Simulation summary

Compound & Functional & Result \\
\hline
chemisorbed oxygen on Ir(111) & the mean of r2SCAN and BEEF-vdW & adsorption energy ΔE_O at θ = 1/4 ML -1.59 eV; differential Ead of O (θ from 1/4 to 1/2 ML) -1.30 eV; oxygen adsorption energy for the coverage step from 1/2 to 1 ML -0.33 eV; ΔΦ at 1/4 ML 0.24 eV; perpendicular O–substrate stretch at θ = 1/4 ML 487 cm^-1; swap energy of the two topmost layers of the oxygen-covered surface 0.00 eV atom⁻¹ \\
oxygen on Fe(110) at +0.5% strain & r2SCAN (VASP, four layers) & adsorption energy ΔE_O at θ = 1/4 ML -3.68 eV; ΔΦ at 1/4 ML 0.44 eV \\
oxygen on a monolayer of Nb on Rh on Nb(110) at -2% strain & r2SCAN (VASP) & adsorption energy ΔE_O at θ = 1/4 ML -5.35 eV; differential Ead of O (θ from 1/4 to 1/2 ML) -4.82 eV \\
O adlayer on a monolayer V film on Mo(110) under an imposed strain of -2% & the mean of r2SCAN and BEEF-vdW & adsorption energy ΔE_O at θ = 1/4 ML -5.34 eV; perpendicular O–substrate stretch at θ = 1/4 ML 479 cm^-1; swap energy of the two topmost layers of the oxygen-covered surface 0.37 eV atom⁻¹ \\